Calculated properties

β-Ga2O3, Fe_{Ga}–Be_{Ga} center, defect charge 0, Ga_6c and Ga_4c sites, C1 point symmetry / DFT-r2SCAN / mean separation of the defect's beryllium atom from 3 neighbouring oxygen atoms: 1.595 Å / net μ_spin: 4 μ_B